First-principles data

r2SCAN shifted to the HSE06 gap predicts that HfTi₂Ni₄Sb₄ [I4̄2m] has a refractive index at long wavelengths of 4.23, an electronic permittivity of 17.9, a refractive index at 589 nm of 5.01, a birefringence at long wavelengths of 0.021, a birefringence at 589 nm of 0.307 and an onset of direct absorption at 1 per μm of 1.47 eV.

r2SCAN+rVV10 shifted to the HSE06 gap predicts that RbNaSn2As2 [P3m1] has a refractive index at long wavelengths of 3.16, an electronic permittivity of 10.0, a refractive index at 589 nm of 3.94, a birefringence at long wavelengths of 0.300, a birefringence at 589 nm of 1.193 and an onset of direct absorption at 1 per μm of 1.15 eV.

r2SCAN+rVV10 shifted to the HSE06 gap predicts that Ca₃MgSe₄ [P4/mmm] has a refractive index at long wavelengths of 2.30, an electronic permittivity of 5.27, a refractive index at 589 nm of 2.41, a birefringence at long wavelengths of 0.001, a birefringence at 589 nm of 0.004 and a Abbe number of 15.

r2SCAN shifted to the HSE06 gap predicts that ordered K₁.₅Na₀.₅ZrO₃ [C2/m] has a refractive index at long wavelengths of 1.83, an electronic permittivity of 3.33, a refractive index at 589 nm of 1.85, a birefringence at long wavelengths of 0.049, a birefringence at 589 nm of 0.053 and a Abbe number of 41.

r2SCAN+U shifted to the HSE06 gap predicts that ordered K₀.₂₅Li₀.₇₅MnF₃ [Im3̄] has a refractive index at long wavelengths of 1.47, an electronic permittivity of 2.17, a refractive index at 589 nm of 1.48, a Abbe number of 74, an onset of direct absorption at 1 per μm of 6.24 eV and a calculated onset above band gap of 0.81 eV.

r2SCAN shifted to the HSE06 gap gives LiIr(SO₄)₂ [C2/m] a refractive index at long wavelengths of 1.80, an electronic permittivity of 3.25, a refractive index at 589 nm of 1.83, a birefringence at long wavelengths of 0.030, a birefringence at 589 nm of 0.034 and a Abbe number of 45.

r2SCAN+U shifted to the HSE06 gap gives Na₂MnF₄ [Pbam] a refractive index at long wavelengths of 1.41, an electronic permittivity of 1.98, a refractive index at 589 nm of 1.42, a birefringence at long wavelengths of 0.013, a birefringence at 589 nm of 0.013 and a Abbe number of 77.

r2SCAN+rVV10 shifted to the HSE06 gap predicts that C₄H₈N₁₀O₂ [P1̄] has a refractive index at long wavelengths of 1.80, an electronic permittivity of 3.25, a refractive index at 589 nm of 1.88, a birefringence at long wavelengths of 0.582, a birefringence at 589 nm of 0.731 and an onset of direct absorption at 1 per μm of 3.20 eV.

r2SCAN+rVV10 shifted to the HSE06 gap predicts that Cd₃AsI₂Cl [Pm] has a refractive index at long wavelengths of 2.34, an electronic permittivity of 5.46, a refractive index at 589 nm of 2.59, a birefringence at long wavelengths of 0.100, a birefringence at 589 nm of 0.189 and an onset of direct absorption at 1 per μm of 1.85 eV.

r2SCAN+rVV10 shifted to the HSE06 gap gives Cs₄AcO₄ [C2/m] a refractive index at long wavelengths of 2.88, an electronic permittivity of 8.32, a birefringence at long wavelengths of 2.213, a birefringence at 589 nm of 1.304, an onset of direct absorption at 1 per μm of 1.00 eV and a calculated onset above band gap of 0.03 eV.

r2SCAN shifted to the HSE06 gap predicts that KSr4(BO3)3 [Ama2] has a refractive index at long wavelengths of 1.69, an electronic permittivity of 2.86, a refractive index at 589 nm of 1.71, a birefringence at long wavelengths of 0.028, a birefringence at 589 nm of 0.029 and a Abbe number of 63.

r2SCAN shifted to the HSE06 gap gives ordered Cs₁.₅Rb₀.₅CdH₄ [P3̄m1] a refractive index at long wavelengths of 1.73, an electronic permittivity of 2.99, a refractive index at 589 nm of 1.78, a birefringence at long wavelengths of 0.010, a birefringence at 589 nm of 0.011 and a Abbe number of 21.